{"formula": "zincite (ZnO)", "case": "Nb(Zn) center", "xc": "r2SCAN", "remark": "the spin is unsure", "number of singly occupied orbitals in the +3 charge state": 0.0, "number of singly occupied orbitals in the +2 charge state": 1}
{"formula": "surface dissociation step SiH2CH3* + * → SiHCH3* + H* on Co/Si-terminated CoSi2(110)", "xc": "optB88-vdW//rev-vdW-DF2", "remark": "the same calculation in rev-vdW-DF2 missed its lab check", "Ea from the adsorbed reactant [eV]": 0.18}
{"formula": "β-Si3N4(10-10) with a mixed termination of 4.5 NH2 nm⁻² and 4.5 NH nm⁻²", "case": "etch step (*N)3Si(NH2) + HF(g) → (*N)3SiF + NH3(g) (HF replacing NH2, with a neighbouring group of the surface as the proton's relay), computational cell spanning 1.32 nm² in the surface plane", "xc": "HSE06-D3(BJ)//r²SCAN+rVV10", "theoretical HOMO–LUMO gap of the thin slab before the step, including surface states [eV]": 4.67, "vacuum-aligned HOMO level of the starting slab [eV]": -5.52, "slab LUMO energy vs. vacuum before the reaction step [eV]": -0.85, "theoretical band gap Eg of the thin slab after reaction (surface states included, any gas-phase product removed) [eV]": 4.87, "highest occupied energy level of the slab relative to vacuum after the reaction step and removal of any gaseous product [eV]": -5.69, "slab LUMO energy vs. vacuum after reaction, with any gas-phase product removed [eV]": -0.82}
{"formula": "(2×1)-reconstructed Si(100) with each dimer capped by one NH2 and one H (NH2 groups all on the same side of the row)", "case": "reaction NH2* + BuSH → SBu* + NH3 (BuSH = butanethiol), cell footprint 1.18 nm²", "xc": "r²SCAN+rVV10", "newly formed Si-S bond length in the product [Å]": 2.16}
{"formula": "rock-salt-structured MgO with Mg-site Be substitution (1 in 16 f.u.)", "case": "epitaxial (001) film at +2% misfit strain, monoclinic Cm", "xc": "HSE06 on r²SCAN+rVV10 geometries", "remark": "not checked against measurements", "theoretical band gap [eV]": 6.23}
{"formula": "adsorbed CH3Cl on hydroxylated alpha-Al2O3(0001), 15.3 bridging OH/nm²", "case": "molecular adsorbate, areal density 0.73 nm⁻²", "xc": "r²SCAN+rVV10", "surface deformation energy [eV]": 0.03, "deformation energy of the adsorbate [eV]": 0.00, "interaction energy between the deformed adsorbate and the deformed surface [eV]": -0.42, "nonlocal dispersion component of E_ads [eV]": -0.16, "change in zero-point vibrational energy on adsorption [eV]": 0.03, "highest adsorbate harmonic frequency [cm^-1]": 3166}
{"formula": "low-density a-InGaZnO4 (ρ = 5.24 g/cm³)", "case": "O atom (neighbours Ga at 1.83 Å (which has 3 O), Ga at 1.87 Å (4 O), Zn at 1.94 Å (4 O); 2.93 Å from the defect) at an O vacancy (charge +1; the missing O was bonded to 2 In and 1 Ga; nearest metals Ga at 1.8 Å, In at 2.3 Å, In at 2.4 Å, Ga at 3.2 Å and In at 3.4 Å)", "xc": "r2SCAN", "remark": "a learned potential made the glass; this form is never the stable one in HSE06", "site-projected s spin magnetisation (PAW sphere) [electrons]": 0.007, "on-site p spin magnetisation within the PAW radius [electrons]": 0.062}
{"formula": "elementary step Ti(C6H6)(NH3)* → Ti(NH3)* + C6H6* on TiN(100) with mixed N/Ti termination", "xc": "rev-vdW-DF2", "breaking Ti-C bond distance at the TS [Å]": 3.09, "modulus of the imaginary harmonic frequency of the transition structure on a rigid slab [cm^-1]": 76, "net atomic Bader charges summed over the adsorbate in the transition state [e]": 0.42, "zero-point energy contribution to the forward activation barrier [eV]": -0.01}
{"formula": "sulfur impurity at the CSL Σ3 (111)[1-10] symmetric tilt boundary in face-centred cubic iridium", "case": "solute coverage of one atom per 0.77 nm²", "xc": "r2SCAN", "remark": "this method missed its lab check", "solute binding energy at the most stable site relative to a substitutional site in bulk Ir, negative if bound [eV]": -0.21}
{"formula": "a-In–Ga–Zn–O with cation ratio In:Ga:Zn = 3:1:2", "case": "O vacancy (charge +1; the missing O was bonded to 1 In, 1 Ga and 2 Zn; nearest metals Ga at 1.9 Å, Zn at 2.0 Å, Zn at 2.4 Å, In at 2.6 Å and In at 3.4 Å)", "xc": "LAK on r²SCAN geometries", "remark": "not checked against measurements; a learned potential made the glass; this form is never the stable one in HSE06", "standard deviation of the full EPR spectrum due to In, Ga and H hyperfine splittings [mT]": 37.4, "standard deviation of the full EPR spectrum due to In, Ga and H hyperfine splittings excluding the largest-contributing nucleus [mT]": 8.5, "spin delocalization (participation ratio, fraction of the ~170-atom cell)": 0.054}
{"formula": "interstitial nitrogen at the coincidence interface joining the (110) face of tetragonal MoSi2 to the tantalum-terminated (0001) face of TaN in the WC structure", "case": "one solute atom per 0.71 nm², with TaN strained 2.8% and 2.5% to fit a 4:9 surface-cell match at 0.1° rotation", "xc": "r2SCAN", "remark": "this method missed its lab check; an idealized interface, with no sites tried inside the TaN; the host has moments that may be an artifact; the conductor would break within itself first", "Δ(2γ_int) per solute atom in the Rice-Wang model, solute on the TaN fracture surface (negative = embrittling) [eV]": -1.76, "change in work of separation per unit area, solute on the TaN fracture surface [J/m²]": -0.40}
{"formula": "nitrogen-on-oxygen substitutional defect in amorphous indium-gallium-zinc oxide (In:Ga:Zn molar ratio of 4:2:3)", "case": "O site, d(O–Ga) = 1.89, 1.92 Å and d(O–In) = 2.29, 2.30 Å in the pristine structure", "xc": "HISS", "remark": "a learned potential made the glass; not checked against measurements, and a related check on crystals missed; a single hole may be bound too weakly; one site in one model", "effective U of the defect [eV]": -0.21}
{"formula": "Mo(110), with half a layer of O in threefold hollows (2×1)", "case": "C atom (in C4H10Al; bonded to 2 H, C and Al; one of 2 alike) of reacted AlEt3 (split into C4H10Al (on O) and C2H5 (on Mo)), coverage 0.89 per nm²", "xc": "r²SCAN on r²SCAN+rVV10 geometries", "remark": "other products may be lower", "ground-state Bader charge of C [e]": -0.62, "Q_Bader of C (final state, incl. core-hole charge) [e]": -1.31, "increase in the adsorbate's Bader electron population with the core hole (an overestimate of the charge transfer)": 0.30}
{"formula": "polar orthorhombic (Pca21) ZrO2 with Al on 12.5% of the cation sites and compensating vacancies on 3.12% of the O sites, with the dopants filling adjacent cation planes in turn, normal to the polar phase's b axis", "case": "fully relaxed (zero stress), Zr28Al4O62 supercell, single ferroelectric domain, Voigt axes 1 ∥ long lattice vector and 3 ∥ P counted from fluorite", "xc": "r²SCAN+rVV10", "remark": "the polar phase is strongly distorted", "clamped-ion e33 [C/m2]": 0.41, "piezoelectric tensor component e33, internal-displacement contribution [C/m2]": -1.13, "unrelaxed-ion elastic constant C33 [GPa]": 447}
{"formula": "the aqueous cleavage of the Si-H bond of Si-H on the dimer of a nine-atom cage cut from Si(100) and capped with H (a cluster model of silicon) by HF2⁻", "case": "3 further explicit waters, etchant at 1 mol/L, associative path", "xc": "PBE0-D3(BJ)/SMD//B3LYP-D4", "remark": "this method missed its lab check", "complexation free energy at 25 °C (reactant complex minus separated reactants) [kJ/mol]": 30.9, "ΔG of TS1 for Si-F bond formation at 25 °C with respect to the separate reactants [kJ/mol]": 92.2, "G(adduct intermediate) − G(separated reactants) at 25 °C [kJ/mol]": 67.3, "Gibbs free energy of TS2 (Si–H bond cleavage with H transfer) relative to the separated reactants at 25 °C [kJ/mol]": 107.9, "product-complex free energy at 25 °C, referenced to the free reactants [kJ/mol]": -3.3}
{"formula": "Al(CH3CH(CH2)CH3)(acac)* dissociation into Al(acac)* and CH3CH(CH2)CH3* on Al/Ir-terminated IrAl(110)", "case": "acac: acetylacetonate", "xc": "harmonic transition-state theory on rev-vdW-DF2", "remark": "this method missed its lab check on barriers", "log10(kf/s⁻¹) at 200 °C": 3.9, "log10(kf/s⁻¹) at 300 °C": 5.9, "log10(kf/s⁻¹) at 400 °C": 7.3, "log10 of the reverse rate coefficient in s⁻¹ per surface site at 300 °C, for unit coverages of the reacting species": 4.9}